self-trapped holes (a peroxide at charge +2) in amorphous In-Ga-Zn oxide (In:Ga:Zn = 1:3:2), on atoms within a few Å of an O site at the top of the valence band, originally bonded to Ga at 1.91 Å, Zn at 1.94 Å, In at 2.02 Å, Fermi level at the conduction band minimum, against the perfect film | r2SCAN meta-GGA (remark: a learned potential made the glass; not checked against measurements, and a related check on crystals missed; a single hole may be bound too weakly; one site in one model; the holes would rather be in the valence band) | E_form, charge state +1: 1.80 eV
adsorbed N atom on F-precovered Rh(111), F precoverage 13.9 × 10¹⁴ cm⁻², 1.01 nm² surface supercell | r²SCAN+rVV10//rev-vdW-DF2 (remark: the same calculation in rev-vdW-DF2 missed its lab check on clean surfaces; the slab's lower magnetic state isn't used) | formation energy ΔEf with respect to gaseous NH3 and H2: 2.01 eV | adsorption energy penalty vs. the clean surface (positive = weaker binding): 1.66 eV
CCCCC/RhAl(110) with mixed Al/Rh termination | r²SCAN+rVV10//rev-vdW-DF2 (remark: the same calculation in rev-vdW-DF2 missed its lab check) | formation energy ΔEf with respect to gaseous CH4 and H2: 10.81 eV
SiN(CH3)2 adsorbed on Si-terminated MnP-type RhSi(011) (axes b < a < c) | RPBE//rev-vdW-DF2 (remark: the same calculation in rev-vdW-DF2 missed its lab check) | ΔEf [CH4(g)/NH3(g)/SiH4(g)/H2(g) reference]: 1.77 eV
CH2C(CH)N adsorbed on the (010) surface of NiSi with mixed Ni/Si termination (lattice parameters b < a < c) | optB88-vdW//rev-vdW-DF2 (remark: the same calculation in rev-vdW-DF2 missed its lab check) | formation energy (gas-phase references: CH4, NH3, H2): 3.14 eV
one added water molecule (whole or as two hydroxyls) in amorphous In-Ga oxide (In:Ga = 1:1), at a site beside a void where it rests at charge 0 as two hydroxyls, with O bonded to Ga at 1.86 Å, In at 2.05 Å, and O bonded to In at 2.12 Å, In at 2.17 Å, Fermi level at the conduction band minimum, against water vapour | HSE06 (relaxed in HSE06) (remark: a learned potential made the glass; not checked against measurements, and a related check on crystals missed; without dispersion; one site in one model; includes a lasting rearrangement of the glass) | E_form, charge state 0: -1.13 eV
SiHCl2 adsorbed on Si-terminated C54-TiSi2(111) precovered with 4.4 CH3CH(CH3)O per nm², 1.36 nm² cell | optB88-vdW//rev-vdW-DF2 (remark: the same calculation in rev-vdW-DF2 missed its lab check on clean surfaces; the surface itself rearranges; the layer rearranges into a higher form than its reference, and a lower one may exist; an adsorbed state may be short-lived; the layer has a lower arrangement that the search missed; the search may have missed a lower arrangement of the layer) | formation energy (gas-phase references: HCl, SiH4, H2): -1.18 eV | adsorption energy penalty vs. the clean surface (positive = weaker binding): 1.16 eV
CH3C on the Sc/Si-terminated ScSi(010) surface (c < a < b setting) | rev-vdW-DF2 (remark: this method missed its lab check) | formation energy ΔEf with respect to gaseous CH4 and H2: 1.96 eV
interstitial O in a non-crystalline In-Ga-Zn mixed oxide (In:Ga:Zn = 2:3:1 by moles of metal), site where it relaxes to a peroxide ion in the 0 charge state, one O coordinated to In at 2.10 and 2.13 Å, the other to Ga at 1.91 Å and In at 2.33 Å, Fermi level at the CBM, relative to ½O2 | r2SCAN meta-GGA (remark: a learned potential made the glass; not checked against measurements, and a related check on crystals missed; one site in one model) | E_form, charge state 0: 0.93 eV | E_form, charge state -2: -0.91 eV
Si-terminated PtSi(011) slab (axes b < a < c) carrying adsorbed PtI | RPBE//rev-vdW-DF2 (remark: the same calculation in rev-vdW-DF2 missed its lab check) | formation energy w.r.t. Pt(s) + HI(g) + H2(g): -1.36 eV
cyclo[CH2CH2CHCHCH]* on Ir(211) | r²SCAN+rVV10//rev-vdW-DF2 (remark: the same calculation in rev-vdW-DF2 missed its lab check) | formation energy ΔEf with respect to gaseous CH4 and H2: 3.00 eV
cyclo-[CH(Si)CHCHCHCH] on Si-terminated TaSi2(10-12) | RPBE//rev-vdW-DF2 (remark: the same calculation in rev-vdW-DF2 missed its lab check) | formation energy (gas-phase references: SiH4, CH4, H2): 6.27 eV
CH adsorbed on Ru(0001) already carrying 3.9 O adatoms per square nanometre, 1.02 nm² surface supercell | rev-vdW-DF2 (remark: this method missed its lab check on clean surfaces) | formation energy ΔEf with respect to gaseous CH4 and H2: 0.92 eV | adsorption energy penalty vs. the clean surface (positive = weaker binding): 0.49 eV
interstitial F in a non-crystalline In-Ga-Zn mixed oxide (In:Ga:Zn = 5:1:6 by moles of metal), site of a threefold-coordinated fluoride anion at charge -1, F–Zn distances of 1.95, 2.05 and 2.12 Å, Fermi energy at the conduction band edge, with respect to ½F2 | HISS (remark: a learned potential made the glass; not checked against measurements; one site in one model) | E_form, charge state -1: -3.68 eV
Ni(CH3C(O)CHC(CH2)O) on the Si-terminated NiSi2(111) surface | r²SCAN+rVV10//rev-vdW-DF2 (remark: the same calculation in rev-vdW-DF2 missed its lab check) | formation energy relative to Ni(s), CH4(g), H2O(g) and H2(g): 4.43 eV
SiN(C(CH3)(NCH3))(CH3)* on CoSi2(111) (Si-terminated) | RPBE//rev-vdW-DF2 (remark: the same calculation in rev-vdW-DF2 missed its lab check) | ΔEf [CH4(g)/NH3(g)/SiH4(g)/H2(g) reference]: 4.07 eV
O-site vacancy in 2:1 In:Ga amorphous oxide (cation atomic ratio), averaged across sites, EF at the CBM, relative to half the O2 energy | HSE06 (relaxed in HSE06) (remark: a learned potential made the glass; not checked against measurements; some of its traps are shallow in r2SCAN, and may ionise in a larger cell) | E_form, charge state 0: 3.51 eV
HfNF/HfN(100) with mixed Hf/N termination | RPBE//rev-vdW-DF2 (remark: the same calculation in rev-vdW-DF2 missed its lab check) | formation energy relative to Hf(s), HF(g), NH3(g) and H2(g): -1.78 eV
SiCl2F on Si-terminated hexagonal MoSi2(10-11) | r²SCAN+rVV10//rev-vdW-DF2 (remark: the same calculation in rev-vdW-DF2 missed its lab check) | ΔEf [HF(g)/SiH4(g)/HCl(g)/H2(g) reference]: -3.73 eV
AlClF/CoAl(110) with mixed Al/Co termination | rev-vdW-DF2 (remark: this method missed its lab check) | formation energy relative to Al(s), HCl(g), HF(g) and H2(g): -4.01 eV
an interstitial O2 molecule in amorphous InGaZnO4, mean over sites beside voids, Fermi level at the conduction band minimum, against O2 gas | HSE06 hybrid DFT (remark: a learned potential made the glass; not checked against measurements, and a related check on crystals missed; without dispersion) | E_form, charge state 0: 1.03 eV | E_form, charge state -1: 0.22 eV | E_form, charge state -2: -0.19 eV
fluorine substituting for oxygen in amorphous Ga2O3, on a threefold O site with Ga neighbors at 1.82, 1.91 and 1.95 Å in the pristine host, Fermi energy at the conduction band edge, with respect to ½F2 and ½O2 | DD-PBE0 (remark: a learned potential made the glass; not checked against measurements; one site in one model) | E_form, charge state +1: 0.47 eV
interstitial Cl in a non-crystalline In-Ga-Zn mixed oxide (In:Ga:Zn = 10:1:1 by moles of metal), at a site where it rests at charge -1 as a chloride ion, with Cl bonded to In at 2.59 Å, In at 2.82 Å, In at 2.86 Å, In at 2.91 Å, Fermi level at the conduction band minimum, against ½Cl2 | HSE06 (relaxed in HSE06) (remark: a learned potential made the glass; not checked against measurements; one site in one model) | E_form, charge state -1: 0.35 eV
Ta((CH3)3CN)(HN(CH3)2)(N(CH3)2)(NH2) adsorbed on N-terminated ε-TaN(10-11) | r²SCAN+rVV10//rev-vdW-DF2 (remark: the same calculation in rev-vdW-DF2 missed its lab check) | formation energy relative to Ta(s), CH4(g), NH3(g) and H2(g): 1.36 eV